Calculated properties

amorphous SiO$_2$/largely crystalline HfO$_2$ with a mixed oxide layer of 75% Ga and 25% Be by r2SCAN with HSE06's opening (remark: a learned potential made the glass) => calculated slab gap 4.842 eV
amorphous SiO$_2$/largely crystalline HfO$_2$ with a mixed oxide layer of 75% Eu and 25% La by r2SCAN with HSE06's opening (remark: a learned potential made the glass; 4f levels left out) => calculated slab gap 5.091 eV
amorphous SiO$_2$/largely crystalline HfO$_2$ with a mixed oxide layer of 75% Al and 25% Nb by r2SCAN with HSE06's opening (remark: a learned potential made the glass) => calculated slab gap 4.423 eV
amorphous SiO$_2$/largely crystalline HfO$_2$ with a mixed oxide layer of 50% Ba and 50% Te by r2SCAN with HSE06's opening (remark: a learned potential made the glass) => calculated slab gap 4.221 eV
amorphous SiO$_2$/largely crystalline HfO$_2$ with a mixed oxide layer of 75% Nb and 25% La by r2SCAN with HSE06's opening (remark: a learned potential made the glass) => calculated slab gap 4.248 eV
amorphous SiO$_2$/largely crystalline HfO$_2$ with a mixed oxide layer of 75% Lu and 25% V by r2SCAN with HSE06's opening (remark: a learned potential made the glass) => calculated slab gap 3.355 eV
amorphous SiO2/largely crystalline HfO2 with an oxide layer of Ca by r2SCAN with HSE06's opening (remark: a learned potential made the glass) => calculated slab gap 4.898 eV
amorphous SiO$_2$/largely crystalline HfO$_2$ with a mixed oxide layer of 75% Zr and 25% Sr by r2SCAN with HSE06's opening (remark: a learned potential made the glass) => calculated slab gap 4.990 eV